First-principles data

crystal; symmetry; case; method; remark; result
rock-salt MgO with 8 Sr for Mg in 16 formula units; -; one quasi-random cell, stress-free, space group P1, pseudocubic axes a ≤ b ≤ c; LDA; the same calculation in PBEsol on the r2SCAN+rVV10 structure missed its lab check; "ε∞ along a 3.66; ε∞ (E ∥ b) 3.64; clamped-ion dielectric constant in the c direction 3.63"
amorphous indium-gallium oxide (1:5 In:Ga); -; "12 O atoms (those within 4 Å of the defect) at interstitial H (charge -1; as H on metal; nearest metals Ga at 1.7 Å, In at 2.0 Å, Ga at 3.1 Å, Ga at 3.2 Å and Ga at 3.2 Å)"; r²SCAN; "not checked against measurements; a learned potential made the glass; usually not the lowest form at this charge; includes a lasting rearrangement of the glass; without the cell's charged background, about 0.2 eV higher per unit of positive charge"; initial-state contribution to the mean oxygen 1s binding-energy shift from the same atoms in the absence of the defect -0.12 eV
amorphous phase of In-Ga-Zn-O with 2:1:1 cation stoichiometry; -; "In atom (bonded to 5 O; 3.79 Å from the defect) at interstitial H (charge -1; as a hydroxyl; nearest metals Ga at 2.4 Å, Zn at 2.6 Å, Ga at 2.6 Å, Ga at 2.6 Å and In at 2.9 Å)"; HSE06 on r2SCAN geometries; "such values missed their lab check, which had only other elements; a learned potential made the glass; the structure isn't a minimum in HSE06; metals trap two of the electrons, and in HSE06 such forms are almost never as stable as charge +1; includes a lasting rearrangement of the glass"; ¹¹⁵In quadrupolar coupling constant C_Q 82 MHz
proton bonded to O at the 180° domain wall on (100) in polar orthorhombic (Pca2₁) ZrO₂; -; DW type: tetragonal pattern conserved with no polar-layer offset, charge: +1, defect position in nonpolar parent cell: (0.25, 0.75, 0.25), site: 3-fold O, DW area per defect: 51 Å², DW motion: O stays in its cation tetrahedron; HSE06 on r2SCAN+rVV10 geometries; "not checked against measurements; depends on the cell's width"; energy barrier for moving the defect-free domain wall over the same wall area 0.210 eV
CO₂ on clean AlN(101̄0); -; non-dissociative adsorption, θ = 1.08 nm⁻²; r2SCAN+rVV10; -; "shortest O-Al bond length between adsorbate and surface 1.98 Å; shortest C-N bond length between adsorbate and surface 1.38 Å; largest change in C–O bond distance upon adsorption 0.136 Å"
hydroxylated wurtzite ZnO(0001) (5.6 bridging OH/nm²); -; reaction O-H* + Hf(NMe2)4 → O-Hf(NMe2)3* + HNMe2 (Hf(NMe2)4 = tetrakis(dimethylamido)hafnium), A = 1.08 nm², P = 10 Pa; transition-state theory on rev-vdW-DF2//r2SCAN+rVV10; "this method missed its lab check on sticking probabilities; crowded by its periodic images; includes a rearrangement of the surface; the polar slab has an unscreened field"; "kB T² d ln k/dT for the reaction from the adsorbed state at 250 °C 0.31 eV; log10(k/s⁻¹) from the adsorbed state at 250 °C 9.4"
SiHCH₃* dissociation into CH₃* + SiH* on the silicon-terminated (210) surface of TiSi (b < c < a setting); -; -; r2SCAN+rVV10//rev-vdW-DF2; the same calculation in rev-vdW-DF2 missed its lab check; Ea from the adsorbed reactant 1.43 eV
SrPt3Al2; P6/mmm; (10-11) top surface, current along [-12-10], single crystal with fully diffuse surfaces; PBEsol + a Boltzmann size-effect model; "not checked against measurements; its bulk resistivity comes from a calculation that missed its lab check; the lattice has imaginary phonons at 295 K in one or more functionals"; "ρ(295 K) of a square wire, w = h = 5 nm 73.9 micro-ohm cm; ρ(295 K) of a square wire, w = h = 10 nm 52.8 micro-ohm cm; ρ(295 K) of a square wire, w = h = 20 nm 40.7 micro-ohm cm"
CH₃NH₂* → CH₂NH₂* + H* on Al/Ir-terminated IrAl(110); -; -; optB88-vdW//rev-vdW-DF2; the same calculation in rev-vdW-DF2 missed its lab check; "Ea from the adsorbed reactant 0.94 eV; energy of the activated complex relative to the reactant in the gas phase -0.17 eV"
amorphous phase of In-Ga-Zn-O with 4:1:1 cation stoichiometry; -; "O atom (bonded to 3 In and 1 Zn; 3.67 Å from the defect) at an O vacancy (charge +2; the missing O was bonded to 2 In, 1 Ga and 1 Zn; nearest metals Ga at 2.3 Å, In at 2.3 Å, In at 2.5 Å, Zn at 2.7 Å and In at 3.6 Å)"; HSE06 on r2SCAN geometries; "such values missed their lab check; a learned potential made the glass; includes a lasting rearrangement of the glass"; electric quadrupole coupling constant C_Q of the O-17 nucleus -1.71 MHz
bare TiN(100) slab; -; "reaction MoF6 → MoF6* (between the inhibitors) at a full inhibitor layer of ethanol (bound by EtOH → C2H5O* + ½ H2; 6.7 per nm²), slab cell with a surface area of 1.78 nm²"; r2SCAN+rVV10; "not checked against measurements; the top may be a constrained point on the way into the layer"; ΔE‡ relative to the separated reactants -0.70 eV
amorphous gallium-zinc oxide (1:1 Ga:Zn); -; "Zn atom (neighbours O at 1.93, 1.94, 1.96 and 2.28 Å; nearest metal Zn at 2.84 Å; 2.06 Å from the defect) at an O vacancy (charge +1; the missing O was bonded to 1 Ga and 3 Zn; nearest metals Zn at 1.9 Å, Zn at 2.0 Å, Zn at 2.1 Å, Ga at 2.1 Å and Ga at 3.2 Å)"; r²SCAN; "not checked against measurements; a learned potential made the glass; the isotropic part lacks core polarization; this form is never the stable one in HSE06"; "A_iso(⁶⁷Zn) 64.5 MHz; ⁶⁷Zn hyperfine coupling Axx (smallest-magnitude principal value) 60.2 MHz; intermediate-magnitude principal component of the zinc-67 hyperfine interaction 61.6 MHz; ⁶⁷Zn hyperfine coupling Azz (largest-magnitude principal value) 71.9 MHz"
gaseous Mn(allyl); -; name: (allyl)manganese; ωB97X-D3(BJ); -; distance from the manganese centre to a ligand carbon atom 2.305 Å
one Ir atom on a free-standing pristine MoTe₂ monolayer with the trigonal prismatic 1H structure; -; where the atom settles on the sheet; r2SCAN+rVV10; -; "Bader partial charge of iridium -0.51 e; μ_Ir (Hirshfeld) 0.47 Bohr magnetons; spin moment of the whole cell (N↑ − N↓) 1 Bohr magnetons; minimum Ir–Te distance 2.48 Å; minimum Ir–Mo distance 2.79 Å"
perovskite SrTiO₃ with 1 Sc substituting for Ti and 1 H interstitial per 8 formula units; -; minimum-energy configuration among those sampled, fully optimized, P1 symmetry, a ≤ b ≤ c in pseudocubic notation; r2SCAN+rVV10; not checked against measurements; "a-axis length 3.894 Å; b-axis lattice constant 3.926 Å; unit-cell dimension c 3.967 Å; formula unit volume Vfu 60.65 Å3; mean octahedron–anion–octahedron bond angle 169.8 deg; maximum deviation of the cell angles from 90° 0.1 deg"
am-InGaZnO₄; -; "O atom (bonded to 1 Ga and 2 Zn; 2.82 Å from the defect) at an O vacancy (charge 0; the missing O was bonded to 1 In, 1 Ga and 1 Zn; nearest metals In at 1.4 Å, Ga at 1.6 Å, Zn at 2.3 Å, Zn at 2.8 Å and Zn at 3.0 Å)"; r²SCAN; "not checked against measurements; a learned potential made the glass; with the core hole its sign may differ"; "initial-state oxygen 1s core-electron binding energy minus its mean value in the film without defects 0.07 eV; initial-state contribution to the O 1s binding energy shift, referenced to the same atom with no defect present 0.06 eV"
clean ruthenium (0001) surface; -; "reaction [C4H9S]* + AlMe3 → Me* + [C4H9S]AlMe2* (AlMe3 = trimethylaluminium) at a full inhibitor layer of butanethiol (bound by BuSH → C4H9S* + ½ H2; 5.7 per nm²), less one molecule per cell,, slab cell with a surface area of 1.57 nm²"; optB88-vdW//r2SCAN+rVV10; "not checked against measurements; the top may be a constrained point on the way into the layer"; ΔE‡ relative to the separated reactants -0.28 eV
Ni3Ga; Pm-3m; superlattice intrinsic stacking fault on (111), with a shift of 1/3[-1-12]; LDA on r2SCAN geometries; the same calculation in r2SCAN missed its lab check; fault energy per unit area -39.6 mJ/m²
the gas-phase dissociative electron attachment e⁻ + Si(SiH3) → Si⁻ + SiH3; -; -; B2GP-PLYP-D3(BJ)//ωB97X-D3(BJ); not checked against measurements; thermochemical reaction threshold ΔE(0 K) 1.20 eV
Cu2O(100) with 5.6 bridging OH per nm² (a model of copper's native oxide); -; tricarbonyl(cycloheptatriene)molybdenum adsorbed, 1.43 nm² cell; r2SCAN+rVV10; -; "shortest oxygen–hydrogen distance, from the molecule to the surface 2.00 Å; Bader charge of the adsorbate -0.02 e"
c-Si; -; Pt at an interstitial site (Ptᵢ), charge +1, spin 1/2, about C2h symmetry, nucleus: Si with 4 Si at 2.32 to 2.60 Å and 1 Pt at 2.41 Å, 2.6 Å from the atom with the most spin, mean of 4 alike; PBEsol on HSE06 geometries; "probably depends on the cell's size; the isotropic part lacks core polarization"; "²⁹Si a_iso -2.56 MHz; A_dip(²⁹Si) (A∥ = A_iso + 2A_dip) -2.19 MHz"
gaseous AsH2(NHMe); -; -; PBE0-D3(BJ); -; "total dipole moment 1.07 D; highest occupied molecular orbital (HOMO) energy -6.92 eV; computed HOMO–LUMO gap 6.52 eV; vibrational zero-point energy 184.1 kJ/mol; absolute entropy at 298 K (standard state) 304 J/(mol K); harmonic vibrational frequency of the most intense IR band 2084 cm⁻¹"
ScRuSi; Pnma; (110) single crystal, transport along [001], fully diffuse surface scattering (p = 0); r2SCAN + a Boltzmann size-effect model; "not checked against measurements; its bulk resistivity comes from a calculation that missed its lab check"; "295 K resistivity of a 5 nm-thick film 80.5 micro-ohm cm; 295 K resistivity of a 10 nm-thick film 74.3 micro-ohm cm; 295 K resistivity of a 20 nm-thick film 71.4 micro-ohm cm"
Mo(110)-(2×1)-O (0.5 ML, threefold hollow sites); -; reaction aniline → NHPh* + H* (by N-H scission, on the surface's metal atoms), slab cell with a surface area of 1.12 nm²; r2SCAN+rVV10; this method missed its lab check on barriers; "activation barrier relative to the adsorbed state 1.14 eV; ΔE‡ relative to the separated reactants -0.24 eV"